nitrogen-doped 3C-SiC (F-43m) with [N_Si] = 7.6×10²⁰ cm⁻³ (1.56% of that sublattice), regular array of uncharged dopant atoms, r2SCAN-optimized cell of the undoped host, site point group 3m, spin-orbit effects omitted | TASK on r2SCAN geometries (remark: not checked against measurements) | host-core-aligned shift of the valence band maximum (VBM) with doping: 0.004 eV | remaining spectral weight at the top of the valence band: 83 % | fraction of the valence band edge state on nitrogen: 1.0 % | energy of the minority-spin valence band edge relative to the majority-spin edge: -0.092 eV | EC(doped) − EC(undoped) with the host cores aligned: 0.054 eV | remaining spectral weight at the bottom of the conduction band: 87 %
diamond-structure Si (Fd-3m) in which As replaces 1.85% of the atoms (N_As = 9.2×10²⁰ cm⁻³), periodic dopants in the neutral charge state, lattice vectors of the r2SCAN-relaxed undoped host, spin-orbit effects omitted | TASK on r2SCAN geometries (remark: not checked against measurements) | host-core-aligned shift of the valence band maximum (VBM) with doping: -0.065 eV | remaining spectral weight at the top of the valence band: 99 % | fraction of the valence band edge state on arsenic: 1.7 % | EC(doped) − EC(undoped) with the host cores aligned: -0.085 eV | remaining spectral weight at the bottom of the conduction band: 93 % | As contribution to the conduction band minimum: 4.5 %